DFT results

Crystal & Functional & R(Nb-C), central atom-ligand [angstrom] & Minimum Nb-Cl distance from the central atom to a ligand [angstrom] & Largest Nb-Cl separation between central Nb and a ligand Cl [angstrom] & Central Nb atomic charge from intrinsic atomic orbitals [e] & q(Nb) of the central atom from Bader analysis [e] \\
\hline
gaseous NbEtCl4 & PBE0-D3(BJ) & 2.154 & 2.261 & 2.314 & 1.31 & 2.32 \\